Simulation summary

| formula | case | theory | remark | area-normalised count of contacts from film aluminum to electrode niobium [per nm²] | minimum distance between Al in the film and Nb in the electrode [Å] | average Al(film)–Nb(electrode) contact distance [Å] | area-normalised count of contacts from film boron to electrode niobium [per nm²] | minimum distance between B in the film and Nb in the electrode [Å] | average B(film)–Nb(electrode) contact distance [Å] |
|---|---|---|---|---|---|---|---|---|---|
| short-circuited NbN(111)/Al0.86B0.14N(0001)/NbN(111) capacitor with a wurtzite film and Nb-terminated electrodes | 8 cation planes thick, ordered alloy with zigzag chains of the rarer cation, rock-salt NbN strained to fit the film, single domain, at the interface that the polarization points toward | r²SCAN+rVV10 | not checked against measurements; an electrode reconstructed; an interface reacted; the film reconstructed here | 17.9 | 2.72 | 2.94 | 1.8 | 2.98 | 2.98 |